Formula  Case  Functional  Lowest Wiberg bond order from As to the ligand's O  Highest Wiberg bond order from As to the ligand's O  Arsenic–oxo Wiberg bond order (WBO)  As–hydroxido Wiberg BO
[AsO₂(HO₂)₂(OH)]2- in aqueous media  trigonal bipyramidal, singlet, ligand bound by 2 O, protonated at O ×2; ligand, in any protonation state: peroxide  ωB97M-V/SMD//B3LYP-D4 with no outer waters  0.46  0.48  1.00  0.66